Calculations on an isolated system of one neutral ruthenium atom and one neutral platinum atom (lowest electronic state found, classical scattering by the repulsive part of the potential, by centre-of-mass energy) with scalar-relativistic Hartree-Fock (remark: not checked against measurements) yield a momentum transfer cross-section σ$_{mt}$ at a collision energy of 100 eV of 5.04 Å², a momentum transfer cross-section σ$_{mt}$ at a collision energy of 300 eV of 3.37 Å², a momentum transfer cross-section σ$_{mt}$ at a collision energy of 1000 eV of 2.02 Å² and a momentum transfer cross-section σ$_{mt}$ at a collision energy of 3000 eV of 1.14 Å².
With r2SCAN+rVV10 on rescaled rev-vdW-DF2 geometries, we obtain for interstitial B in the subsurface of Al-terminated θ-CuAl$_2$(001) (1.4 B atoms/nm², most stable site 2.15 to 4.3 Å deep) (remark: the same calculation in rev-vdW-DF2 missed its lab check on pure metals) an E$_{abs}$ = E(host + B) − E(host) − [E(BH$_3$, gas) − 3/2 E(H$_2$, gas)] of 0.13 eV and an energy difference ΔE with respect to B at the surface adsorption site of 0.23 eV.
With r2SCAN + spin-orbit coupling, we obtain for CsTe2O6 [Fd-3m] (r2SCAN structure) (remark: its Fermi surface is small, so slight doping could change this greatly) a ⟨v$_F$⟩ of 6.10 ×10⁵ m/s.
With r2SCAN + Landauer transport, we obtain for the bcc W(110) / L12 Al3Sc(111) junction (listed from the bottom up, matched at 12:3 surface cells, strained by up to 2.6%, close-packed rows parallel) (remark: this method missed its lab check on sharp joins of pure metals; an idealized interface) a RA of 2.49 fΩ m², an electron reflection coefficient R (mean), bottom W side incidence of 68.8 %, a mean interface reflection probability for electrons from the upper Al$_3$Sc of 55.0 % and a Landauer conductance divided by cross-sectional area of 0.2484 ×10¹⁵ S/m².
With rev-vdW-DF2, we obtain for P substituting for Al at the coincidence interface of Al-terminated θ-CuAl2(001) with two sheets of graphene (one solute atom per 1.08 nm², matched at 3:20 surface cells, rotated by 15°, graphene strained by 3.5% and -0.4%) (remark: not checked against measurements; an idealized interface, with no sites tried inside the graphene) an energy of the solute at its most stable segregation site minus that on a substitutional site in bulk CuAl$_2$ of -0.50 eV.
With PBEsol on HSE06 geometries, we obtain for selenium replacing oxygen (Se$_{O}$) in ZnGaInO$_4$ [No. 10] (Ga and Zn ordered in rows, charge +1, spin 1/2, on the O site with 2 Ga and 2 Zn at a mean 2.03 Å, about Cs symmetry, nucleus: Se with 2 Ga at 2.33 Å and 2 Zn at 2.35 to 2.51 Å, part of the defect and with the most spin) (remark: this charge is never the stable one) a spin density integrated over the atom's Voronoi cell of 0.440 electrons.
With ωB97M-V/SMD//B3LYP-D4 with no outer waters, we obtain for aqueous-phase [Cu(H$_3$SiO$_4$)$_2$(H$_2$O)$_4$] (octahedral, doublet, ligand bound by 2 O, protonated at O ×6; ligand, in any protonation state: silicate) an E(HOMO) of -10.113 eV, an orbital energy of the possibly diffuse LUMO of -0.111 eV, a ΔG$_{solv}$ (implicit solvent) of -201.5 kJ/mol and a molecular electric dipole moment of 11.64 D.
With r2SCAN+rVV10, we obtain for the reaction 2 As (top layer) → As2(g) + a dimer vacancy (desorption of a group V dimer) at the two atoms of one dimer (bare As and bare As) on β phase of the clean InAs(001)-c(4×4) surface (the dimer is the middle one of its block, 1.48 nm² cell) (remark: not checked against measurements; for the first to leave a perfect terrace; no saddle was found) a forward activation energy of 3.68 eV.
Calculations on Mo growth on Mo(321) by thermal ALD with alternating Mo(N(CH$_3$)$_2$)4 and Si$_2$H$_6$ pulses (doses: 10 Pa for 2 s then 100 Pa for 10 s, with 5 s purges) with a mean-field microkinetic model on rev-vdW-DF2 (worse than guessing on published processes) (remark: this model missed its lab check; every site acts as a step edge in the model; the model has no sink for the precursor's carbon, so any that stays limits growth; saturation is unsure, as dense layers rebuild the surface; no growth of Mo, with solid MoSi2 favoured; that may be false, as this functional puts deposition too far uphill) yield a net Mo deposition per ALD cycle at 100 °C of 0.00 atoms/nm², a net Mo deposition per ALD cycle at 300 °C of 0.00 atoms/nm² and a net Mo deposition per ALD cycle at 400 °C of 0.00 atoms/nm².
With r²SCAN, we obtain for fluorine substituting for oxygen in amorphous indium zinc oxide with In:Zn = 2:1 (at an O site originally bonded to In at 2.07 Å, In at 2.15 Å, In at 2.23 Å, In at 2.52 Å) (remark: a learned potential made the glass; not checked against measurements; one site in one model; the ion has left its site, so it's more like an interstitial near a neutral vacancy; in a larger cell the conduction band may take its electrons) a charge-state transition level (1-/1+) under the CBM of -1.25 eV.
With HSE06, we obtain for O at an interstitial site in amorphous In-Ga-Zn oxide (In:Ga:Zn = 3:2:1 at. ratio) (at a site where it rests at charge 0 as a peroxide ion, with O bonded to In at 2.10 Å, In at 2.12 Å, and O bonded to Zn at 2.18 Å, In at 2.21 Å) (remark: a learned potential made the glass; not checked against measurements, and a related check on crystals missed; one site in one model) a charge-state transition level (2-/0) referenced to the VBM of 1.36 eV.
With PBEsol, we obtain for Zn-doped, O-deficient anatase TiO$_2$ (1 Zn_Ti + 1 V_O in 12 f.u.) (lowest arrangement found, stress-free, space group Cm, the ideal anatase cell's axes a ≤ b) (remark: the same calculation in r2SCAN+rVV10 missed its lab check) an a-axis soft-mode frequency of 239 cm-1, a b-axis soft-mode frequency of 115 cm-1, a frequency of the c-polarised soft phonon of 317 cm-1, an a-axis soft-mode contribution normalized to the a-axis ionic dielectric constant of 0.39, a soft-mode share of the b-axis lattice permittivity of 0.15 and a relative contribution of the soft mode to the lattice dielectric constant along c of 0.12.
Calculations on an ordered monolayer of the carboxylic acid C5H10O2 (R-COOH → RCOO* + H*, R = butyl, H* on a surface anion) on clean alpha-Al$_2$O$_3$ (0001) with r2SCAN+rVV10 on rev-vdW-DF2 geometries (remark: not checked against measurements; a small difference, which magnifies errors; at one density or more, a surface atom has sunk, which raises the work function, and another form may be as low) yield a differential reaction energy per molecule from 2.56 to 3.41 molecules/nm² (negative = favorable) of -2.1 eV and a differential reaction energy per molecule from 3.41 to 5.11 molecules/nm² (negative = favorable) of -2.4 eV.
Calculations on CHCCHCCHCO(ads) → CHCCHCCH(ads) + CO(ads) on Ru(0001) with r2SCAN+rVV10//rev-vdW-DF2 (remark: the same calculation in rev-vdW-DF2 missed its lab check) yield an E$_{TS}$ − E$_{IS}$, with the adsorbed reactant as initial state of 1.10 eV.
Calculations on a free-standing (101) film of 6 cation layers cut from tetragonal (P42/nmc) HfO2 (indexed on a 3.6 × 3.6 × 5.2 Å cell, bare, doped with 2 Nd for Hf and 1 O vacancy per 45 Å² cell, dopants in the middle layers) with r2SCAN on r2SCAN+rVV10 geometries (remark: not checked against measurements; includes the doped film's leaving its phase) yield a solution energy (taking up hexagonal Nd2O3 and giving off monoclinic HfO2) of -0.725 eV per Nd and an absolute change on doping in the vacuum-level difference between the two faces of 0.46 eV.
Calculations on the reaction CH3C(CH2)CH2* → tmm* + H* on Ru/Si-terminated CsCl-type RuSi(110) (tmm: trimethylenemethane) with RPBE//rev-vdW-DF2 (remark: not checked against measurements) yield a reaction energy at infinite separation of the adsorbed species of 0.56 eV.
Calculations on the reaction O-Hf(MeCp)2(OMe)* + H2O → O-Hf(MeCp)(OH)(OMe)* + MeCpH (co-reactant's ligand exchange; following O-H* + Hf(MeCp)2Me(OMe) → O-Hf(MeCp)2(OMe)* + CH4; the grafted Hf is bonded to one O of the surface) on low-cristobalite SiO$_2$(101) with 4.9 single silanol groups per square nanometre (1.63 nm² cell) with transition-state theory on ωB97M-V//r2SCAN+rVV10 (remark: r2SCAN+rVV10 missed its lab check on barriers; a higher saddle may lie on the way) yield a log10[k(300 °C)/s⁻¹], starting from the adsorbed state of 2.2 and a log10[k(400 °C)/s⁻¹], starting from the adsorbed state of 3.8.
Calculations on Cp/Al-terminated Al$_3$Ti(110) (1.87 nm² cell) with r2SCAN+rVV10//rev-vdW-DF2 (remark: not checked against measurements) yield a mean reaction energy per adsorbate for forming the adlayer from CH$_4$(g) and H$_2$(g), at 3.7 nm⁻² of 6.18 eV, a mean reaction energy per adsorbate for forming the adlayer from CH$_4$(g) and H$_2$(g), at 4.3 nm⁻² of 6.21 eV and a mean reaction energy per adsorbate for forming the adlayer from CH$_4$(g) and H$_2$(g), at 5.4 nm⁻² of 6.75 eV.
Calculations on the aqueous cleavage of the Si-O bond of SiF3-OB(OH)3⁻ (a cluster model of borosilicate glass) by acid hydrolysis with H3O⁺ (3 further explicit waters, etchant at 1 mol/L, associative path) with PBE0-D3(BJ)/SMD//B3LYP-D4 (remark: this method missed its lab check) yield a ΔG‡ at 25 °C (maximum rise in G from the reactants or any prior minimum) of 28.3 kJ/mol and a log10 of the pseudo-first-order Eyring rate constant per bond in s⁻¹ at 25 °C and 1 mol/L etchant of 7.8.
Calculations on polar orthorhombic (Pca21) Hf0.5Zr0.5O2 with La on 6.25% of the cation sites and compensating vacancies on 1.56% of the O sites ((001) film at -2% biaxial strain, one quasi-random Hf15Zr15La2O63 cell) with LDA (remark: not checked against measurements) yield an a-axis lattice constant of 5.121 angstrom, a b-axis lattice constant of 4.922 angstrom and a cell length c of 5.134 angstrom.
Calculations on the gas-phase reaction MoCl5(py) → MoCl5 + pyridine (py: pyridine) with a collision-limit estimate on PBE0-D3(BJ) (remark: not checked against measurements) yield a maximum possible log10 k∞ at 200 °C, k∞ in s⁻¹ of 6.9, a maximum possible log10 k∞ at 300 °C, k∞ in s⁻¹ of 9.0 and a maximum possible log10 k∞ at 400 °C, k∞ in s⁻¹ of 10.4.
Calculations on the reaction N(surface) + 3 HF(g) → 3 F(surface) + NH3(g) on rearranged form of amorphous Si3N4 with F and NH, after replacing 3.4 N per nm² by 3 F each (1.16 nm² cell) with r2SCAN+rVV10 (remark: not checked against measurements; a rebuilt layer, which a real surface needn't reach; its edge-sharing tetrahedra may be unusually reactive; one patch of a glass that a learned potential made) yield an average reaction energy from zero to this coverage of -3.93 eV and a mean energy of reaction for raising the coverage from 2.6 per nm² to this value of -2.86 eV.
With r2SCAN+rVV10, we obtain for antipolar orthorhombic Hf$_{0.5}$Zr$_{0.5}$O$_2$ (Pbca) with 3.12% N substitution on the anion sublattice and 1.56% compensating vacancies on the O sublattice (stress-free, one quasi-random Hf16Zr16O61N2 cell) a volume per cation of 33.42 Å^3.
With PBEsol on r2SCAN+rVV10 geometries, we obtain for a freestanding rutile-type TiO$_2$ (P42/mnm) nanosheet with (001) faces and a thickness of 10 cation layers (at -2% biaxial strain, bare) (remark: not checked against measurements; these methods wrongly put other TiO2 phases below rutile) an energy relative to the bulk rutile (P42/mnm) phase without strain of 362.0 meV per cation and an energy of the equally strained crystal that it was cut from relative to the bulk rutile (P42/mnm) phase without strain of 34.4 meV per cation.
With one-shot HSE06 on r2SCAN+rVV10 orbitals and geometries, we obtain for a slab model of the orthorhombic Pca21 ZrO$_2$ (100) surface (free-standing, 6 cation layers) (polar axis c, with 1 × (O replaced by 2 Cl) on each face per 26 Å² cell) (remark: this method missed its lab check; the k-mesh can miss a band edge) an IE from the bulk valence band edge (two-face mean) of 9.28 eV.
With ωB97X-D3(BJ), we obtain for the gas-phase reaction Ru(EtCp)(dmpd) + SiH(NH2)3 → RuH(dmpd) + Si(NH2)3(cyclo[C(CH2CH3)CHCHCHCH]) (second reactant: a molecular model of a hydride on nitride; surface modeled: silicon nitride; dmpd: 2,4-dimethylpentadienyl) a ΔS of reaction at 1 bar and 298 K of 33.1 J/(mol K) and a zero-point energy correction to the reaction enthalpy of -9.4 kJ/mol.
Calculations on the gas-phase reaction AlH2(CH3CH(CH3)O) → AlH2(CH3CHO) + CH3 with ωB97M-V//PBE0-D3(BJ) (remark: not checked against measurements) yield a Δ$_r$H(298 K) of 357.5 kJ/mol.
Calculations on V_O near the a-HfO$_2$/a-InGaZn$_4$O$_7$ interface (1.0 Å into the amorphous HfO2 from interface 1, at a site bonded to 2 Hf + 1 Zn) with HSE06 (remark: one site in one model) yield a spin-only total magnetic moment of the supercell, charge state 0 of 0.00 Bohr magnetons and a d$_{min}$(Zn-Hf) across the vacancy, q = 0 of 2.98 angstrom.
With r²SCAN, we obtain for the polar Pca2₁ phase of Hf$_{0.5}$Zr$_{0.5}$O$_2$ with 6.25 cat.% Ga and compensating vacancies on 1.56% of O sites (clamped to the polar phase's (001) plane at -3% biaxial strain, in its own lowest orientation, one quasi-random Hf15Zr15Ga2O63 cell) (remark: not checked against measurements) a shortest lattice parameter of the pseudocubic cell of 4.887 angstrom, a second-longest pseudocubic lattice parameter of 5.106 angstrom and a longest cell edge in the pseudocubic setting of 5.318 angstrom.
With PBEsol, we obtain for aluminum-on-niobium-site plus niobium monovacancy pair in NbAl$_3$ [No. 139] (D022 structure) (remark: the same calculation in r2SCAN missed its lab check on diffusion in compounds) an activation energy for migration within the ab plane of 4.53 eV, an E$_a$ for diffusion in the a–b plane, formation energy included, stoichiometric material at 300 °C of 8.79 eV, a diffusion barrier within the basal plane with the lowest metastable state along the pathway as the energy zero of 4.38 eV, a migration barrier along c of 5.52 eV, an activation enthalpy for diffusion parallel to c, ΔH$_f$ + ΔH$_m$, at stoichiometry and 300 °C of 9.77 eV and an activation energy for c-axis migration, measured from the lowest-lying metastable configuration on the path of 5.24 eV.
Calculations on dissociative electron attachment to gas-phase CoCl$_2$ yielding CoCl⁻ + Cl with r2SCAN-D4//ωB97X-D3(BJ) (remark: not checked against measurements) yield a minimum energy thermochemically required for the reaction at 0 K of 2.77 eV.
Calculations on a surface Hf atom (bonded to 4 F and 4 O; 2.2 Å below the adsorbate-free surface's top heavy atom) beside intact adsorbed EtSH on fluorinated m-HfO$_2$($\bar{1}$11) at a coverage of 18.3 F atoms nm⁻² (coverage 0.76 per nm²) with r2SCAN ΔSCF on r2SCAN+rVV10 geometries (remark: its lab check passed, but had no case like this; the surface is metastable, as it has a lower form; a bond of the surface opens; less sure for a transition metal in a compound) yield a ΔBE(Hf 4f7/2) vs. the substrate peak of 0.97 eV, an initial-state contribution to the substrate-referenced hafnium 4f7/2 binding-energy shift of 0.65 eV and a final-state component of the Hf 4f7/2 CLS (referenced to the substrate line) of 0.32 eV.